{"formula": "KBa₂TeO₆", "sg": "No. 14", "xc": "DFT-r2SCAN", "total magnetic moment per atom [μB per atom]": 0.1}
{"formula": "Fe2Zn", "sg": "I41/amd", "xc": "DFT-r2SCAN", "total magnetic moment per atom [μB per atom]": 1.7}